ZnSe (111)A/SrZn$_2$P$_2$ (0001) heterojunction
functional: r²SCAN+rVV10 with HSE06 band edges
band offset VBM(ZnSe) − VBM(SrZn$_2$P$_2$): -0.67 eV
band offset CBM(ZnSe) − CBM(SrZn$_2$P$_2$): 0.22 eV

Na$_2$PtO$_2$ (011)/AlGaN$_2$ (010) [wurtzite (10-10)] heterojunction
functional: r²SCAN+rVV10 with HSE06 band edges
band offset VBM(Na$_2$PtO$_2$) − VBM(AlGaN$_2$): -0.13 eV
band offset CBM(Na$_2$PtO$_2$) − CBM(AlGaN$_2$): -1.33 eV